Nb2Ti3Cu4 [#164] | HSE06 | volume 15.1 Å3/atom
TlInF6 [#148], in the unit cell of TlGaF6 | SCAN (remark: doubtful) | hole effective mass m_h* harmonically averaged over directions 1.874 m_e
TiLi [P4/nmm] | WC (remark: doubtful: it includes the strain energy of another functional's geometry) | formation enthalpy 0.11 eV per atom
RuCoNi2Al6 [P3m1] | SevenNet-0 (machine-learned potential) | formation enthalpy -0.62 eV per atom